{"formula": "HfZrIr₂Sn₂", "sg": "Pmn2₁", "xc": "SCAN", "remark": "doubtful: it includes the strain energy of another functional's geometry", "enthalpy of mixing ΔH_mix from the Pnma end members HfIrSn and ZrIrSn [meV/atom]": 0.767}